Relaxed structures from a DFT study of Y on Nb's site at the 1/2⟨111⟩ edge dislocation in Nb (Im-3m)

They can include metastable forms and reference structures, such as a clean host or a free molecule. Learned potentials proposed many of the starting structures, and made any amorphous part.

The defect in the dipole's cell (Nb413Y), relaxed in PBEsol with the first 230 atoms held:
414
Lattice="32.6508 0 0 0.5205 27.8185 -2.6723 0 0 8.0168" pbc="T T T"
Nb 25.284 17.039 -1.354
Nb 22.582 17.095 -1.353
Nb 23.793 21.912 -1.389
Nb 20.648 22.086 -1.402
Nb 17.668 22.239 -1.383
Nb 23.89 26.363 -1.35
Nb 20.927 26.477 -1.362
Nb 17.927 26.644 -1.361
Nb 14.924 26.809 -1.356
Nb 19.906 17.304 -1.349
Nb 17.246 17.505 -1.334
Nb 26.84 26.405 -1.327
Nb 3.302 5.685 -0.053
Nb 6.39 5.885 -0.086
Nb 21.847 19.557 -0.133
Nb 19.237 19.814 -0.052
Nb 19.835 24.319 -0.05
Nb 24.354 0.816 -0.009
Nb 21.44 0.858 -0.006
Nb 27.271 0.87 -0.011
Nb 18.482 0.978 -0.004
Nb 15.481 1.141 0.003
Nb 12.477 1.31 0.004
Nb 21.5 5.403 -0.008
Nb 24.36 5.384 -0.013
Nb 27.224 5.407 -0.016
Nb 18.624 5.462 0.002
Nb 30.104 5.469 -0.021
Nb 0.351 5.561 -0.037
Nb 15.724 5.557 0.021
Nb 12.765 5.692 0.037
Nb 21.573 10.046 -0.038
Nb 24.371 10.016 -0.019
Nb 27.172 10.042 0.006
Nb 18.805 10.137 -0.041
Nb 29.946 10.129 0.016
Nb 16.091 10.279 -0.03
Nb 13.425 10.468 -0.014
Nb 24.377 14.71 -0.019
Nb 21.621 14.776 -0.034
Nb 27.14 14.761 -0.001
Nb 18.927 14.946 -0.017
Nb 16.256 15.135 0.001
Nb 24.396 19.438 -0.031
Nb 25.882 24.14 0.009
Nb 22.866 24.154 -0.032
Nb 16.822 24.494 -0.044
Nb 9.659 5.895 0.06
Nb 4.67 8.166 1.25
Nb 7.227 8.385 1.241
Nb 20.5 3.145 1.339
Nb 23.394 3.094 1.328
Nb 26.281 3.11 1.319
Nb 17.57 3.249 1.349
Nb 29.187 3.184 1.31
Nb 32.135 3.3 1.299
Nb 2.482 3.455 1.286
Nb 5.515 3.633 1.29
Nb 8.533 3.694 1.328
Nb 20.587 7.726 1.312
Nb 23.418 7.691 1.316
Nb 26.255 7.699 1.328
Nb 29.085 7.746 1.334
Nb 17.778 7.8 1.318
Nb 31.895 7.833 1.331
Nb 15.009 7.916 1.344
Nb 2.006 7.959 1.305
Nb 20.691 12.442 1.295
Nb 23.449 12.367 1.309
Nb 26.223 12.377 1.333
Nb 28.975 12.471 1.346
Nb 17.977 12.588 1.302
Nb 15.299 12.77 1.318
Nb 23.482 17.05 1.316
Nb 26.185 17.077 1.317
Nb 20.791 17.225 1.321
Nb 18.135 17.444 1.333
Nb 24.929 21.908 1.348
Nb 21.684 22.006 1.252
Nb 18.651 22.197 1.285
Nb 21.92 26.427 1.311
Nb 24.873 26.358 1.333
Nb 27.831 26.449 1.347
Nb 18.929 26.586 1.311
Nb 15.924 26.755 1.314
Nb 14.587 3.4 1.363
Nb 11.556 3.588 1.361
Nb 12.324 8.103 1.392
Nb 9.76 8.363 1.449
Nb 22.695 19.476 2.53
Nb 31.067 5.497 2.647
Nb 1.327 5.598 2.631
Nb 4.307 5.744 2.611
Nb 7.445 5.911 2.619
Nb 22.504 10.029 2.639
Nb 19.723 10.1 2.63
Nb 16.988 10.227 2.637
Nb 22.532 14.739 2.639
Nb 19.82 14.884 2.649
Nb 20.125 19.745 2.602
Nb 17.428 19.921 2.644
Nb 20.848 24.253 2.623
Nb 17.82 24.44 2.623
Nb 22.415 0.834 2.666
Nb 25.322 0.824 2.663
Nb 19.474 0.93 2.667
Nb 28.252 0.904 2.662
Nb 16.484 1.085 2.673
Nb 13.477 1.254 2.675
Nb 19.585 5.438 2.669
Nb 22.454 5.392 2.662
Nb 25.314 5.388 2.658
Nb 28.182 5.424 2.655
Nb 16.697 5.521 2.687
Nb 13.761 5.641 2.702
Nb 10.708 5.841 2.738
Nb 25.306 10.019 2.662
Nb 28.101 10.064 2.683
Nb 30.86 10.171 2.688
Nb 14.311 10.4 2.653
Nb 11.655 10.622 2.663
Nb 25.303 14.714 2.66
Nb 17.146 15.073 2.667
Nb 25.23 19.433 2.723
Nb 23.873 24.131 2.653
Nb 26.89 24.174 2.693
Nb 5.519 8.267 3.889
Nb 22.733 21.94 3.919
Nb 21.468 3.121 4.008
Nb 24.356 3.092 3.997
Nb 27.246 3.13 3.988
Nb 18.552 3.208 4.018
Nb 30.165 3.218 3.98
Nb 0.478 3.348 3.967
Nb 15.587 3.345 4.031
Nb 12.568 3.525 4.036
Nb 6.523 3.672 3.973
Nb 9.539 3.677 4.014
Nb 21.529 7.71 3.985
Nb 24.364 7.689 3.992
Nb 27.2 7.711 4.003
Nb 18.711 7.77 3.987
Nb 30.025 7.771 4.008
Nb 0.172 7.871 3.996
Nb 15.926 7.873 4.006
Nb 2.905 8.016 3.965
Nb 13.208 8.029 4.043
Nb 8.07 8.384 3.988
Nb 21.606 12.408 3.969
Nb 24.373 12.36 3.989
Nb 27.144 12.4 4.012
Nb 18.876 12.534 3.97
Nb 16.19 12.708 3.986
Nb 24.383 17.029 3.989
Nb 21.682 17.154 3.994
Nb 19.022 17.378 4
Nb 16.354 17.561 4.016
Nb 19.643 22.148 3.95
Nb 16.693 22.278 3.967
Nb 22.907 26.388 3.986
Nb 25.856 26.374 4.014
Nb 19.931 26.53 3.982
Nb 16.925 26.699 3.984
Nb 10.613 8.295 4.126
Nb 26.003 21.923 4.066
Nb 23.555 19.439 5.239
Nb 20.999 19.66 5.246
Nb 23.385 0.819 5.338
Nb 26.294 0.843 5.334
Nb 20.46 0.89 5.339
Nb 29.24 0.946 5.333
Nb 17.484 1.03 5.343
Nb 14.479 1.197 5.348
Nb 20.543 5.418 5.339
Nb 23.407 5.386 5.333
Nb 26.268 5.395 5.329
Nb 29.142 5.445 5.326
Nb 32.032 5.528 5.313
Nb 2.31 5.639 5.299
Nb 5.342 5.82 5.266
Nb 23.437 10.02 5.318
Nb 26.24 10.027 5.343
Nb 20.645 10.069 5.304
Nb 17.893 10.18 5.306
Nb 15.199 10.337 5.321
Nb 12.541 10.544 5.335
Nb 23.452 14.719 5.317
Nb 26.226 14.729 5.34
Nb 20.717 14.826 5.315
Nb 18.036 15.011 5.334
Nb 18.34 19.873 5.304
Nb 24.876 24.126 5.34
Nb 21.859 24.197 5.301
Nb 18.825 24.383 5.294
Nb 15.83 24.543 5.306
Nb 17.661 5.49 5.352
Nb 14.746 5.596 5.37
Nb 11.752 5.76 5.393
Nb 8.58 5.912 5.356
Nb 29.026 10.093 5.359
Nb 31.768 10.217 5.36
Nb 26.088 19.455 5.444
Nb 31.147 3.257 6.648
Nb 1.477 3.4 6.634
Nb 3.794 8.084 6.621
Nb 6.368 8.347 6.551
Nb 22.526 12.383 6.646
Nb 19.78 12.485 6.64
Nb 22.432 3.104 6.676
Nb 25.318 3.097 6.667
Nb 19.529 3.174 6.687
Nb 28.215 3.155 6.657
Nb 16.581 3.294 6.699
Nb 13.58 3.459 6.709
Nb 10.547 3.64 6.699
Nb 7.53 3.692 6.659
Nb 19.647 7.746 6.658
Nb 22.473 7.699 6.658
Nb 25.31 7.691 6.669
Nb 28.143 7.726 6.677
Nb 16.848 7.834 6.669
Nb 30.961 7.8 6.679
Nb 1.093 7.912 6.66
Nb 14.101 7.968 6.701
Nb 8.903 8.386 6.742
Nb 25.299 12.364 6.67
Nb 28.062 12.431 6.688
Nb 17.082 12.647 6.652
Nb 14.409 12.833 6.669
Nb 11.458 8.194 6.768
Nb 27.978 17.198 -1.353
Nb 30.635 17.409 -1.358
Nb 0.663 17.574 -1.372
Nb 3.39 17.695 -1.377
Nb 6.225 17.692 -1.415
Nb 9.013 17.787 -1.351
Nb 14.762 22.342 -1.368
Nb 11.893 22.419 -1.362
Nb 6.193 22.53 -1.402
Nb 9.044 22.453 -1.362
Nb 11.96 26.95 -1.352
Nb 11.8 17.749 -1.331
Nb 14.55 17.656 -1.324
Nb 27.048 21.976 -1.273
Nb 30.094 22.169 -1.307
Nb 33.023 22.288 -1.323
Nb 3.258 22.392 -1.34
Nb 29.818 26.553 -1.328
Nb 32.822 26.716 -1.339
Nb 3.163 26.873 -1.35
Nb 6.119 26.985 -1.343
Nb 9.04 27.015 -1.345
Nb 30.23 0.995 -0.015
Nb 0.577 1.153 -0.027
Nb 3.581 1.31 -0.033
Nb 6.558 1.44 -0.028
Nb 9.506 1.445 -0.001
Nb 32.669 10.265 0.011
Nb 2.691 10.442 -0.001
Nb 5.355 10.662 -0.003
Nb 10.761 10.686 -0.008
Nb 8.06 10.787 -0.004
Nb 29.838 14.92 -0.011
Nb 32.508 15.099 -0.023
Nb 2.548 15.268 -0.035
Nb 13.571 15.301 0.013
Nb 5.291 15.386 -0.032
Nb 8.072 15.444 -0.01
Nb 10.842 15.411 0.009
Nb 29.536 19.781 0.03
Nb 32.24 19.931 0.002
Nb 2.293 20.048 -0.016
Nb 16.513 19.962 -0.019
Y 5.237 20.114 -0.021
Nb 8.188 20.142 -0.021
Nb 10.928 20.114 -0.013
Nb 13.72 20.06 -0.008
Nb 28.906 24.285 0.029
Nb 31.916 24.463 0.022
Nb 2.233 24.606 0.003
Nb 13.869 24.63 -0.032
Nb 5.173 24.705 -0.002
Nb 8.081 24.748 -0.009
Nb 10.967 24.72 -0.023
Nb 26.936 19.525 0.105
Nb 31.68 12.623 1.341
Nb 1.705 12.804 1.329
Nb 4.394 12.982 1.312
Nb 12.627 12.953 1.338
Nb 7.134 13.09 1.323
Nb 9.907 13.085 1.345
Nb 28.864 17.274 1.32
Nb 31.523 17.467 1.314
Nb 1.566 17.62 1.306
Nb 15.456 17.612 1.345
Nb 4.303 17.652 1.339
Nb 12.72 17.725 1.347
Nb 7.148 17.778 1.311
Nb 9.942 17.783 1.337
Nb 15.726 22.311 1.297
Nb 9.986 22.444 1.319
Nb 12.846 22.398 1.312
Nb 7.135 22.46 1.325
Nb 30.818 26.608 1.343
Nb 1.169 26.771 1.327
Nb 4.159 26.919 1.318
Nb 12.942 26.911 1.32
Nb 7.099 27.007 1.326
Nb 10.007 27.001 1.325
Nb 28.091 22.054 1.382
Nb 31.075 22.215 1.363
Nb 1.328 22.326 1.35
Nb 4.205 22.494 1.384
Nb 1.579 1.204 2.642
Nb 4.578 1.363 2.639
Nb 0.747 15.164 2.646
Nb 3.453 15.307 2.641
Nb 6.216 15.423 2.643
Nb 14.847 24.589 2.636
Nb 11.926 24.691 2.644
Nb 31.227 1.044 2.653
Nb 10.493 1.413 2.676
Nb 7.542 1.466 2.653
Nb 0.911 10.318 2.679
Nb 3.576 10.517 2.668
Nb 6.258 10.722 2.67
Nb 8.962 10.777 2.67
Nb 28.044 14.807 2.67
Nb 30.727 14.98 2.657
Nb 14.471 15.251 2.682
Nb 8.996 15.448 2.667
Nb 11.755 15.385 2.685
Nb 27.784 19.622 2.748
Nb 30.427 19.841 2.694
Nb 0.519 19.973 2.675
Nb 14.658 20.033 2.663
Nb 3.322 20.065 2.652
Nb 6.227 20.123 2.75
Nb 9.035 20.131 2.661
Nb 11.853 20.1 2.667
Nb 29.915 24.349 2.703
Nb 32.912 24.509 2.69
Nb 3.213 24.651 2.679
Nb 6.147 24.719 2.664
Nb 9.041 24.739 2.655
Nb 3.492 3.519 3.959
Nb 29.881 12.516 4.019
Nb 32.575 12.685 4.01
Nb 2.6 12.872 3.997
Nb 13.521 12.894 4.003
Nb 5.297 13.034 3.985
Nb 8.056 13.109 4.003
Nb 10.821 13.054 4.018
Nb 27.084 17.13 3.988
Nb 29.746 17.346 3.991
Nb 32.409 17.524 3.98
Nb 2.478 17.665 3.976
Nb 13.641 17.694 4.02
Nb 5.263 17.754 3.971
Nb 8.079 17.791 3.985
Nb 10.88 17.77 4.012
Nb 29.098 22.118 4.046
Nb 32.046 22.251 4.032
Nb 2.297 22.354 4.016
Nb 5.2 22.425 4
Nb 8.087 22.449 3.988
Nb 10.947 22.43 3.986
Nb 13.807 22.371 3.979
Nb 28.821 26.5 4.019
Nb 31.82 26.662 4.012
Nb 2.172 26.816 3.998
Nb 5.142 26.95 3.995
Nb 13.931 26.863 3.99
Nb 8.066 27.006 3.998
Nb 10.981 26.979 3.993
Nb 4.237 20.086 5.224
Nb 32.229 1.095 5.322
Nb 2.583 1.257 5.314
Nb 5.571 1.406 5.314
Nb 11.485 1.365 5.35
Nb 8.525 1.468 5.336
Nb 1.803 10.379 5.347
Nb 4.463 10.594 5.338
Nb 9.86 10.74 5.34
Nb 7.158 10.768 5.339
Nb 28.943 14.861 5.338
Nb 31.619 15.043 5.325
Nb 1.647 15.219 5.315
Nb 4.37 15.363 5.312
Nb 7.145 15.426 5.32
Nb 9.923 15.437 5.348
Nb 31.334 19.889 5.349
Nb 1.449 20.007 5.326
Nb 15.587 20 5.333
Nb 7.144 20.126 5.323
Nb 9.978 20.124 5.319
Nb 12.793 20.081 5.332
Nb 4.193 24.669 5.348
Nb 7.118 24.748 5.332
Nb 10.005 24.728 5.325
Nb 12.897 24.664 5.314
Nb 15.367 15.195 5.35
Nb 12.668 15.345 5.358
Nb 28.65 19.71 5.394
Nb 27.896 24.224 5.373
Nb 30.922 24.406 5.373
Nb 1.251 24.556 5.358
Nb 4.505 3.58 6.631
Nb 30.782 12.567 6.689
Nb 0.816 12.744 6.679
Nb 3.491 12.925 6.663
Nb 11.728 13.007 6.688
Nb 6.209 13.069 6.662
Nb 8.987 13.098 6.684

The defect in the perfect supercell (Nb215Y), relaxed in PBEsol with the first 40 atoms held:
216
Lattice="22.6749 0 0 11.3375 20.8283 4.0084 0 0 8.0168" pbc="T T T"
Nb 14.172 0 0
Nb 15.117 0 2.672
Nb 15.117 9.257 2.672
Nb 9.448 13.886 2.672
Nb 12.282 13.886 2.672
Nb 15.117 13.886 2.672
Nb 17.951 13.886 2.672
Nb 14.172 2.314 4.008
Nb 14.172 6.943 4.008
Nb 14.172 11.571 4.008
Nb 22.675 16.2 4.008
Nb 25.509 16.2 4.008
Nb 28.344 16.2 4.008
Nb 13.227 0 5.345
Nb 13.227 9.257 5.345
Nb 10.393 13.886 5.345
Nb 13.227 13.886 5.345
Nb 16.061 13.886 5.345
Nb 18.896 13.886 5.345
Nb 24.565 18.514 5.345
Nb 27.399 18.514 5.345
Nb 12.282 11.571 6.681
Nb 15.117 11.571 6.681
Nb 20.785 16.2 6.681
Nb 23.62 16.2 6.681
Nb 26.454 16.2 6.681
Nb 29.288 16.2 6.681
Nb 14.172 9.257 8.017
Nb 11.338 13.886 8.017
Nb 14.172 13.886 8.017
Nb 17.006 13.886 8.017
Nb 25.509 18.514 8.017
Nb 13.227 11.571 9.353
Nb 16.061 11.571 9.353
Nb 21.73 16.2 9.353
Nb 24.565 16.2 9.353
Nb 27.399 16.2 9.353
Nb 30.233 16.2 9.353
Nb 23.62 18.514 10.689
Nb 26.454 18.514 10.689
Nb 4.748 2.288 1.328
Nb 7.573 2.302 1.331
Nb 10.401 2.308 1.33
Nb 13.229 2.315 1.334
Nb 16.058 2.315 1.337
Nb 18.885 2.304 1.345
Nb 21.708 2.3 1.347
Nb 16.058 6.943 1.337
Nb 18.885 6.953 1.344
Nb 21.708 6.958 1.348
Nb 1.854 2.208 1.387
Nb 24.528 7.046 1.385
Nb 6.638 4.628 2.66
Nb 9.458 4.628 2.668
Nb 12.287 4.628 2.666
Nb 15.116 4.628 2.673
Nb 17.942 4.629 2.682
Nb 20.764 4.629 2.693
Nb 23.597 4.63 2.675
Nb 6.628 9.266 2.667
Nb 9.456 9.262 2.669
Nb 12.286 9.259 2.67
Nb 17.943 9.263 2.674
Nb 20.771 9.264 2.674
Nb 23.609 9.286 2.675
Nb 26.462 9.272 2.667
Nb 26.457 13.891 2.674
Nb 29.292 13.89 2.674
Nb 3.831 4.626 2.763
Nb 2.835 2.295 4.008
Nb 5.687 2.3 3.992
Nb 8.524 2.306 3.999
Nb 11.347 2.312 4.002
Nb 16.998 2.312 4.013
Nb 19.821 2.307 4.016
Nb 22.658 2.301 4.018
Nb 11.346 6.946 4.003
Nb 16.998 6.946 4.013
Nb 5.687 6.956 3.993
Nb 8.524 6.95 3.998
Nb 19.821 6.951 4.014
Nb 22.657 6.958 4.02
Nb 25.51 6.961 4.002
Nb 8.507 11.576 4.009
Nb 11.341 11.573 4.008
Nb 17.003 11.573 4.009
Nb 19.837 11.577 4.007
Nb 22.674 11.575 4.004
Nb 25.509 11.583 4.006
Nb 28.345 11.574 4.01
Nb 11.335 16.194 4.007
Nb 14.171 16.192 4.008
Nb 17.008 16.195 4.011
Nb 19.842 16.198 4.008
Nb 31.177 16.197 4.007
Nb 14.172 20.802 4.006
Nb 17.02 20.81 4.011
Nb 22.681 20.824 4.008
Nb 28.338 20.824 4.01
Nb 31.164 20.817 4.011
Nb 33.998 20.811 4.006
Nb 24.514 4.631 5.245
Nb 16.058 -0.002 5.346
Nb 4.748 4.627 5.334
Nb 7.581 4.628 5.319
Nb 10.403 4.628 5.333
Nb 13.229 4.629 5.342
Nb 16.058 4.629 5.349
Nb 18.887 4.63 5.346
Nb 7.574 9.263 5.34
Nb 10.402 9.262 5.341
Nb 16.057 9.26 5.346
Nb 18.888 9.263 5.347
Nb 21.719 9.268 5.346
Nb 24.557 9.273 5.346
Nb 27.411 9.286 5.337
Nb 7.558 13.886 5.346
Nb 21.727 13.891 5.341
Nb 24.563 13.892 5.341
Nb 27.4 13.889 5.344
Nb 10.384 18.505 5.338
Nb 13.227 18.499 5.339
Nb 16.066 18.498 5.348
Nb 18.899 18.509 5.347
Nb 21.734 18.51 5.345
Nb 30.227 18.509 5.344
Nb 21.708 4.63 5.351
Nb 3.816 2.209 6.625
Nb 26.49 7.048 6.623
Nb 6.636 2.299 6.665
Nb 9.46 2.304 6.67
Nb 12.286 2.314 6.678
Nb 15.115 2.315 6.682
Nb 17.945 2.308 6.684
Nb 20.773 2.304 6.684
Nb 23.596 2.289 6.68
Nb 12.286 6.943 6.679
Nb 15.115 6.942 6.682
Nb 17.944 6.95 6.684
Nb 6.636 6.957 6.664
Nb 9.46 6.953 6.67
Nb 20.772 6.956 6.683
Nb 23.597 6.969 6.684
Nb 6.622 11.58 6.686
Nb 9.454 11.577 6.681
Nb 17.947 11.575 6.68
Nb 20.782 11.577 6.677
Nb 23.615 11.588 6.676
Nb 26.454 11.587 6.684
Nb 9.448 16.199 6.679
Nb 12.281 16.197 6.68
Nb 15.119 16.195 6.683
Nb 17.954 16.195 6.684
Nb 12.27 20.799 6.684
Nb 15.124 20.812 6.676
Nb 17.963 20.819 6.676
Nb 20.793 20.823 6.677
Nb 23.624 20.826 6.679
Nb 29.28 20.823 6.683
Nb 32.107 20.823 6.682
Y 2.834 4.627 8.012
Nb 5.791 4.628 7.999
Nb 8.531 4.628 8.004
Nb 11.338 4.629 8.011
Nb 14.172 4.628 8.016
Nb 17.007 4.629 8.021
Nb 19.814 4.629 8.027
Nb 22.553 4.629 8.028
Nb 5.683 9.274 8.015
Nb 8.517 9.269 8.012
Nb 11.343 9.261 8.015
Nb 17.001 9.262 8.017
Nb 19.827 9.268 8.019
Nb 22.661 9.275 8.012
Nb 25.509 9.283 8.015
Nb 8.504 13.889 8.018
Nb 19.839 13.888 8.017
Nb 22.673 13.892 8.014
Nb 25.51 13.894 8.017
Nb 28.346 13.891 8.018
Nb 11.336 18.511 8.013
Nb 14.171 18.503 8.017
Nb 17.007 18.511 8.02
Nb 19.844 18.509 8.018
Nb 22.678 18.512 8.016
Nb 28.34 18.513 8.017
Nb 31.175 18.51 8.015
Nb 10.4 6.949 9.348
Nb 4.748 6.968 9.346
Nb 7.571 6.953 9.345
Nb 21.723 11.582 9.346
Nb 24.566 11.587 9.346
Nb 16.073 20.799 9.347
Nb 18.911 20.822 9.349
Nb 13.229 6.942 9.351
Nb 7.562 11.576 9.355
Nb 10.397 11.575 9.353
Nb 18.89 11.577 9.352
Nb 27.404 11.586 9.354
Nb 10.389 16.195 9.351
Nb 13.224 16.195 9.351
Nb 16.062 16.197 9.355
Nb 18.895 16.2 9.354
Nb 13.219 20.813 9.354
Nb 21.739 20.823 9.35
Nb 30.225 20.823 9.355
Nb 33.054 20.819 9.355
Nb 20.786 13.886 10.688
Nb 23.619 13.889 10.687
Nb 12.277 18.499 10.686
Nb 15.114 18.499 10.695
Nb 17.959 18.505 10.695
Nb 20.791 18.509 10.69
Nb 29.284 18.511 10.688
Nb 32.119 18.509 10.686
Nb 19.854 20.818 12.021
